formula & space group & system & theory & volume [Å³ per atom] \\
\hline
Zn$_3$SnCd$_6$S$_2$Te$_8$ & P1 & - & HSE06 & 31.8 \\
Zr2TiSn2Se10 & P3m1 & -1.6% uniaxial strain along [1-100] & rev-vdW-DF2 & 24.9 \\
Zn$_2$HgSSe$_2$ & Cmc2$_1$ & - & r²SCAN & 23.7 \\
CoTi2S4 & C2/m & at 4 GPa & PBEsol & 14.3 \\
silver lead tin oxide Ag$_2$PbSnO$_4$ & P$\bar{6}$m2 & at 3 gigapascals & PBEsol & 16.0 \\
Pb3CdS2Se2 & R3m & - & HSE06 & 26.2 \\
hafnium indium nitride Hf$_2$InN & P6$_3$/mmc & - & r²SCAN & 16.6 \\
magnesium cadmium oxide MgCdO$_2$ & P4/mmm & - & PBEsol & 11.6 \\